Within r2SCAN+D4, anti-CdI2-type dititanium monoxide is found to have a bulk modulus B0 of 200 GPa. Y4CuTe3 (R-3m) (temperature: 300) was studied in HSE, where its HSE06-BTE ratio of four-phonon to total scattering for heat-conducting modes at T = 300 K equals 11.8 % and its MFP below which phonons contribute 50% of κ_lat at 300 K (HSE06, BTE) equals 12.2 nm. Within r2SCAN+DMFT at 600 K with no U on the anions, paramagnetic, from the conductivity under 0.5 eV, K2NiF4-type Sr2FeO4 is found to have a DMFT plasma energy from the partial conductivity sum rule with a cutoff of 0.5 eV of 1.18 eV. In2Se5 (C2/m) was studied in at 0 K, the Pockels tensor, where its largest clamped electro-optic coefficient equals 0.00 pm/V, its best-direction ratio of clamped n³r to the dielectric constant along the field equals 0.00 pm/V and its maximum n³r (clamped) equals 0.00 pm/V. MnNi5 (P4/mmm) was studied in r²SCAN, where its formation energy per atom equals -0.13 eV per atom. Within r²SCAN, titania (P21/m) is found to have a computed VBM–CBM gap of 2.86 eV. When TiO2 (anatase, I41/amd) is measured, the band gap is 3.2 eV (bulk value). Within HSE, Mg2CoNb2O8 (C2/c) is found to have a MFP below which phonons contribute 50% of κ_lat at 300 K (HSE06, BTE) of 24.8 nm, a HSE06-BTE ratio of four-phonon to total scattering for heat-conducting modes at T = 300 K of 6.4 % and a fraction of bulk lattice thermal conductivity retained at a grain size of 50 nm at 300 K (HSE06) of 67.4 %. Within r2SCAN+U, Li2MnGeO4 (Pmn21) is found to have a volume per atom of 11.1 Å^3/atom. AgZnGaTe3 (P-4) was studied in r2SCAN+rVV10, where its net spin moment equals 0.00 μB/atom. Cu2HfIn (Fm-3m) was studied in linear response in r2SCAN, where its total EPC strength equals 0.30. Within r2SCAN+U, CaLaMnNbO6 (P21) (temperature: 300) (remark: without scattering by spins) is found to have a maximum directional κL at 300 K from the r2SCAN+U phonon Boltzmann transport equation of 2.84 W/(m·K), a directionally averaged isotopically pure lattice thermal conductivity κ_lat at 300 K from the Boltzmann transport equation with r²SCAN+U of 2.66 W/(m·K), an a-axis lattice thermal conductivity κ_lat at 300 K (r2SCAN+U, phonon BTE) of 2.81 W/(m·K), a r2SCAN+U phonon thermal conductivity in the b direction at 300 K from the Boltzmann transport equation of 2.61 W/(m·K) and a c-axis lattice thermal conductivity at 300 K from the Boltzmann transport equation with r2SCAN+U of 2.57 W/(m·K). Mg4Te3Se (P-43m) was studied in HSE, where its computed smallest valence-to-conduction band separation at the same k-point equals 3.00 eV. SrLa2Te4 (I-42d) was studied in r²SCAN, where its bulk modulus B0 equals 45 GPa. Mg3Bi2Te(131) surface (C2/m) was studied in r2SCAN+rVV10, where its specific surface energy equals 0.36 J/m^2. Within BSE on r2SCAN, Ba2Mg(BO3)2 (R-3m) is found to have a boron K-edge XANES linear dichroic signal of 24.30 Mb. Within r²SCAN, trilithium arsenate(230) surface (Pmn21) is found to have a specific surface energy of 0.57 J/m^2.